Sc at the (10-11)[1-210] symmetric tilt grain boundary in hcp Ru, one solute atom per 0.66 nm² | RPBE (remark: the same calculation in r2SCAN missed its lab check) | solute binding energy at the most stable site relative to a substitutional site in bulk Ru, negative if bound -0.46 eV